{"formula": "Si(100)-(2×1):Cl with one Cl per dimer atom versus amorphous SiO2 with 4.1 OH nm⁻²", "case": "initial uptake of SnCl4 with no inhibitor, gas-phase precursor at a pressure of 10 Pa", "xc": "transition-state theory on rev-vdW-DF2//r2SCAN+rVV10 (no better than guessing on published processes)", "remark": "this method missed its lab check on sticking probabilities; first steps on ideal surfaces, not a film's selectivity; one patch of a glass that a learned potential made; the limits are for a further step that takes 1 s or no time; the slab has a lower form; this approach missed its lab check on selectivity; uptake on Cl-terminated Si is rough; uptake on SiO2 may be too low", "lower limit on log10 of the uptake rate on Cl-terminated Si normalized to that on SiO2 at 250 °C": -22.5, "lower limit on log10 of the uptake rate on Cl-terminated Si normalized to that on SiO2 at 400 °C": -20.2, "lower limit on log10 of the uptake rate on Cl-terminated Si normalized to that on SiO2 at 550 °C": -18.7, "log10 uptake rate ratio (Cl-terminated Si/SiO2, 250 °C, upper bound)": -13.1, "log10 uptake rate ratio (Cl-terminated Si/SiO2, 400 °C, upper bound)": -9.9, "log10 uptake rate ratio (Cl-terminated Si/SiO2, 550 °C, upper bound)": -7.9}